r2SCAN + dilute-defect thermodynamics with r2SCAN vibrations gives the $\mathrm{Ni_{i}}$ defect in dinickel silicide (Ni$_2$Si) (space group No. 62) (Ni-Ni dumbbell on Ni's site, oriented about ⟨010⟩) (remark: not checked against measurements) a log10 of the equilibrium concentration per lattice site at 400 °C (stoichiometric crystal) of -22.4, a log10 of the equilibrium concentration per lattice site at 400 °C (0.2 at.% excess Ni) of -21.0 and a log10 of the equilibrium concentration per lattice site at 400 °C (0.2 at.% excess Si) of -26.8.